InAl2P3 [P3m1], Ge substituting for Al (site 2 of 2), 1 in 8 by DFT (PBEsol) -> lattice parameter along the a axis 3.978 Å, c-axis length 9.660 Å, mean dopant-site bond length (CN = 4) 2.428 Å, change in average atomic volume 0.183 %
monoclinic Sn2PbO3 [P2_1/m], atomically thin sheet, 1L by DFT-LDA -> CBM depth below vacuum 2.61 eV